DD-PBE0 on HSE06 geometries gives Mn_Ga–Sc_Ga in wurtzite GaN in P6₃mc (charge -1, spin 5/2, about Cs symmetry, nucleus: Ga with 4 N at 1.90 to 1.96 Å, 3.19 Å from the atom with the most spin, mean of 2 alike) a ⁶⁹Ga quadrupolar coupling constant C_Q of -12.8 MHz and a net unpaired spin inside the atomic Voronoi polyhedron of 0.011 electrons.